DFT results

1. Sc2(SeO3)2(SeO4) (No. 14): r2SCAN+rVV10 density-of-states mass of the electrons 6.84 mₑ, density-of-states mass of the holes 6.94 mₑ, electrons' least distance to the next band, among the states near their edge 0.00 eV, electron mass in the lightest direction 3.55 mₑ, electron mass in the heaviest direction 13.17 mₑ, distance from the electrons' edge to the other spin's 0.00 eV
2. NbSiO4 (I41/amd), (310) surface: DFT (r2SCAN) surface energy 1.0 J/m2
3. SrCa2Lu6O12 (P-6): DFT (r2SCAN) net moment 0.0 μB/atom
4. Y2CSe (No. 194), temperature: 600, bands: hse06, carriers: electrons, doping: 19: AMSET without the carriers' screening of phonons (r2SCAN's bands fitted to HSE06's, with spin-orbit coupling) Seebeck coefficient with 10¹⁹ electrons per cm³ at 600 K by AMSET -339 μV/K, peak power factor with electrons at 600 K by AMSET 19.3 μW/(cm K²), peak power factor with electrons at 600 K by AMSET along the best axis 24.0 μW/(cm K²), ratio of the best axis's peak power factor with electrons at 600 K by AMSET to the worst axis's at that doping 2.4, peak figure of merit with electrons at 600 K for an assumed lattice 0.69
5. LuAlO3 perovskite, temperature: 350: Boltzmann equation in r2SCAN mean lattice thermal conductivity at 350 K by the Boltzmann equation in r2SCAN 9.22 W/(m K), lattice thermal conductivity in its worst direction at 350 K by the Boltzmann equation in r2SCAN 8.57 W/(m K), ratio of the best direction's lattice thermal conductivity to the worst's at 350 K by the Boltzmann equation in r2SCAN 1.12, mean width of the phonons, as a share of their frequency, at 350 K by the Boltzmann equation in r2SCAN 1.68 %, share of the lattice thermal conductivity that is tunnelling between modes at 350 K by the Boltzmann equation in r2SCAN 6.41 %
6. RbCuHfTe3 (Cmcm): hybrid DFT (HSE06) computed least direct gap 0.38 eV, computed band gap with spin-orbit coupling 0.18 eV, density 6.30 g/cm³, energy above competing phases 13 meV/atom
7. Ca3MnO4 (No. 166), temperature: 300: Boltzmann equation in the hybrid HSE06 mean width of the phonons, as a share of their frequency, at 300 K by the Boltzmann equation in HSE06 3.20 %, share of the lattice thermal conductivity that is tunnelling between modes at 300 K by the Boltzmann equation in HSE06 8.00 %
8. MnBe3 (P4/mmm), (112) surface: DFT (r2SCAN) work function 4.6 eV
9. SmAgO2 (R-3m): DFT (r2SCAN) lattice thermal conductivity in its best direction at 300 K by the Boltzmann equation in r2SCAN 8.36 W/(m K)
10. A15 Zr3Sn: DFT (r2SCAN) shear modulus 48 GPa, Young's modulus 126 GPa
11. Tb7MnBr12 (No. 148), (3-1-21) slab: DFT (r2SCAN) (remark: perhaps lowered by a distortion) surface energy 0.3 J/m2
12. Sr2PdAl2 (No. 15), (1 0 0) slab: DFT (r2SCAN) surface energy 0.8 J/m2